Formula, Space group, System, Functional, Remark, Result
HfN, Fm-3m, "Ta migration by the vacancy mechanism, on Hf's site, paired with a vacancy of Hf, rich limits set by the pure elements or spontaneous vacancies, ignoring other compounds", PBEsol on r2SCAN geometries, the same calculation in r2SCAN missed its lab check; diffusion in real samples may be far faster, "activation energy of diffusion with equilibrium vacancies, Hf-rich 6.65 eV; activation energy of diffusion with equilibrium vacancies, N-rich 4.75 eV"
hydroxylated (-111) face of monoclinic-phase HfO2 bearing 2.3 terminal and 2.3 bridging OH groups per square nanometer, -, "surface O atom (bonded to H and 2 Hf; 0.3 Å below the adsorbate-free surface's top heavy atom) beside intact adsorbed SF6, θ = 0.76 nm⁻²", r2SCAN on r2SCAN+rVV10 geometries, -, "ground-state QTAIM charge of O -1.34 e; Q_Bader of O (final state, incl. core-hole charge) -0.83 e"
wurtzite AlN with Si on 6.25% of the cation sites and compensating vacancies on 2.08% of the cation sites, -, "(0001) film at -3% biaxial strain, one quasi-random Al44Si3N48 cell", r2SCAN+rVV10, not checked against measurements, lattice parameter a 3.002 Å; lattice constant c 5.043 Å
the gas-phase dissociative ionization e⁻ + SnF4(PMe3) → SnF3(PMe3) + F⁺ + 2 e⁻, -, -, PBE0-D3(BJ)//ωB97X-D3(BJ), not checked against measurements, thermodynamic threshold energy at 0 K 22.16 eV
Al(CH3)2F* → Al(CH3)F* + CH3* on Al/Ir-terminated IrAl(110), -, -, RPBE//rev-vdW-DF2, -, transition-state energy relative to the adsorbed reactant 0.27 eV; energy of the activated complex relative to the reactant in the gas phase -0.82 eV
amorphous gallium zinc oxide with an atomic Ga:Zn ratio of 5:1, -, metal with the most spin at an O vacancy holding one H (charge 0; with one electron trapped on metals), HSE06 on r2SCAN geometries, not checked against measurements; a learned potential made the glass; this method's Ga and In couplings were 30 to 70% too small in two measured radicals; the isotropic part lacks core polarization; such forms are almost never the stable ones; some sites may ionize in a larger cell; some sites aren't minima in HSE06, isotropic ⁶⁹Ga hyperfine coupling (mean over 21 sites where that is Ga) 2290 MHz; isotropic ⁶⁹Ga hyperfine coupling (lowest of 21 sites where that is Ga) 972 MHz; isotropic ⁶⁹Ga hyperfine coupling (highest of 21 sites where that is Ga) 4889 MHz; scatter (1σ) of the isotropic ⁶⁹Ga hyperfine coupling (over 21 sites where that is Ga) 1184 MHz; isotropic ⁶⁹Ga hyperfine coupling (mean over the 13 sites where it's bonded to 3 O) 2248 MHz; isotropic ⁶⁹Ga hyperfine coupling (mean over the 4 sites where it's bonded to 3 O and 1 H) 2234 MHz
gaseous CdCl, -, name: cadmium monochloride, ωB97X-D3(BJ), -, r(Cd-Cl) 2.351 Å
amorphous In-Ga-Zn oxide (In:Ga:Zn = 4:2:3), -, "16 Ga atoms, defect-free, quenched sample 6", r²SCAN, not checked against measurements; a learned potential made the glass, "site-to-site standard deviation of the initial-state gallium 1s core-level shift 0.19 eV; min. Ga 1s ΔEB (initial state, vs. mean) -0.44 eV; maximum initial-state Ga 1s CLS (site BE minus the atoms' mean BE) 0.27 eV"
an isolated pair of neutral Na and Lu atoms, -, "lowest electronic state found, relative to the separate atoms", scalar-relativistic MP2, not checked against measurements, interaction energy ΔE_int at 0.6 Å 613.8 eV; interaction energy ΔE_int at 0.7 Å 350.0 eV; interaction energy ΔE_int at 0.8 Å 211.8 eV; interaction energy ΔE_int at 0.9 Å 135.4 eV; interaction energy ΔE_int at 1 Å 90.01 eV; interaction energy ΔE_int at 1.1 Å 60.87 eV
a-InGaZnO4 (cooling rate 270 K/ps), -, "O atom (bonded to 4 Zn; 3.75 Å from the defect) at an O vacancy holding two H (charge 0; as two H on metals; the missing O was bonded to 1 In, 1 Ga and 2 Zn; nearest metals Ga at 1.9 Å, Zn at 2.1 Å, Zn at 3.1 Å, In at 3.3 Å and In at 3.4 Å)", r²SCAN, not checked against measurements; a learned potential made the glass; includes a lasting rearrangement of the glass; with the core hole its sign may differ, "O 1s XPS binding energy shift (initial-state approximation) referenced to the mean of all O sites in the defect-free film -0.04 eV; initial-state contribution to the O 1s binding energy shift, referenced to the same atom with no defect present -0.48 eV"
GaN (gallium mononitride), -, "complex of In on the Ga site and a vacant N site, net magnetization 0 μB (q = +1), 1 μB (q = 0)", r²SCAN, one charge would lose its carrier to a band; such values missed their lab check, "ΔE_rel at q = +1, initial geometry q = 0 0.64 eV; Huang–Rhys S of the final charge state +1 after a vertical transition at the geometry of charge state 0 22; effective phonon energy at charge +1, +1/0 configuration coordinate 25 meV; effective phonon energy at charge 0, +1/0 configuration coordinate 25 meV; emission FWHM at 0 K for hole capture in charge state 0 0.38 eV"
gaseous TaF2Cl2, -, name: dichlorodifluorotantalum, ωB97M-V without VV10//ωB97X-D3(BJ), -, permanent dipole moment (PDM) 0.39 D